Calculated properties

Compound  System  Functional  h_N above the clean-surface top atomic plane [Å]  N–W nearest-neighbour distance [Å]  QTAIM charge of N [e]
interstitial N in the W(100) subsurface  1.2 N/nm², most stable site at a depth of 2.15–4.3 Å  rev-vdW-DF2  -3.14  1.94  -1.53